compound & symmetry & functional & result \\
\hline
(113) Hf₃TaGa₂ surface & Fmm2 & r2SCAN meta-GGA & specific surface energy 2.17 J/m2 \\
InAlO₃ & P6₃/mmc & HSE06 hybrid DFT & computed energy gap 4.11 eV \\